Simulation summary

* AlIn3SbTe3 (Immm): DFT (r2SCAN) (remark: doubtful: the cell and its end members may not have kept one structure) mixing enthalpy with respect to I4/mmm In4SbTe3 and I4/mmm Al4SbTe3 15.72 meV atom⁻¹